Simulation summary

perturbation theory (r2SCAN) predicts that BePo in No. 186 (temperature: 900, bands: hse06, carriers: electrons, doping: 19) has an ε_inf specified in the AMSET settings of 8.2.
perturbation theory (r2SCAN) gives CdZn3BiSb7 in No. 4 (temperature: 600, bands: hse06, carriers: electrons, doping: 19) an ε_inf specified in the AMSET settings of 13.5.
perturbation theory (r2SCAN) gives SnGeSeS in R3m an ε_inf specified in the AMSET settings of 13.9.
perturbation theory (r2SCAN) predicts that CsNbMoTe4 in Pbcm (temperature: 600, bands: hse06, carriers: holes, doping: 19) has an ε_inf specified in the AMSET settings of 10.9.
perturbation theory (r2SCAN) gives NaCl-type MgTe (temperature: 900, bands: hse06, carriers: electrons, doping: 19) an ε_inf specified in the AMSET settings of 7.5.
perturbation theory (r2SCAN) gives Cu2Ga2Se3S in No. 5 an ε_inf specified in the AMSET settings of 8.9.
perturbation theory (r2SCAN) gives ordered Mg0.5Cd0.5Se2 in No. 148 (temperature: 600, bands: hse06, carriers: holes, doping: 19) an ε_inf specified in the AMSET settings of 7.6.
perturbation theory (r2SCAN) gives LaY3Rh3PtSbTe3 in No. 38 (temperature: 600, bands: hse06, carriers: holes, doping: 19) an ε_inf specified in the AMSET settings of 16.6.
perturbation theory (r2SCAN) gives Mg2CdO3 in No. 164 an ε_inf specified in the AMSET settings of 3.8.
perturbation theory (r2SCAN) gives B2O3 in No. 61 (temperature: 300, bands: hse06, carriers: electrons, doping: 19) an ε_inf specified in the AMSET settings of 2.9.
perturbation theory (r2SCAN) predicts that Ba4Bi2Te in I-42d (temperature: 600, bands: hse06, carriers: electrons, doping: 19) has an ε_inf specified in the AMSET settings of 9.0.
perturbation theory (r2SCAN) predicts that marcasite-type RuSb2 in No. 58 has an ε_inf specified in the AMSET settings of 21.6.